Simulation summary

r2SCAN gives an O atom (bonded to 2 In and 2 Ga; 3.28 Å from the defect) at an O vacancy (charge +2; the missing O was bonded to 1 In, 1 Ga and 2 Zn; nearest metals Zn at 1.9 Å, Ga at 2.1 Å, Zn at 2.5 Å, In at 3.0 Å and Ga at 3.1 Å) in glassy InGaZnO$_4$ (remark: not checked against measurements; a learned potential made the glass; without the cell's charged background, about 0.2 eV higher per unit of positive charge; with the core hole its sign may differ) an initial-state O 1s binding-energy shift (relative to its element's mean in the defect-free film) of 0.03 eV and an initial-state O 1s binding-energy shift (relative to the same atom without the defect) of 0.20 eV.